Calculated properties

At the r2SCAN molecular dynamics level, the recoil ejection of MgCl from the surface of clean MgO(100) after replacing O with 2 Cl at 5.7 nm⁻² (kick along the outward normal to the group MgCl as a whole with ligands that it shared with its neighbours, which has 5 Mg-Cl and 1 Cl-Mg bonds to the surface and whose Mg lies 1.42 Å below the highest atom, 1.41 nm² cell at 0 K, one trajectory after a recoil of 7.92 eV, the departing fragment being the kicked atoms with any ligands that hung on them, less any that have broken away) shows a kinetic energy of the departing fragment along the normal (at 10.16 fs) of 7.57 eV, a kinetic energy of the departing fragment along the normal (at 21.25 fs) of 6.86 eV, a kinetic energy of the departing fragment along the normal (at 32.84 fs) of 6.04 eV, a kinetic energy of the departing fragment along the normal (at 43.04 fs) of 5.24 eV, a kinetic energy of the departing fragment along the normal (at 56.55 fs) of 4.15 eV and a kinetic energy of the departing fragment along the normal (at 70.92 fs) of 3.09 eV.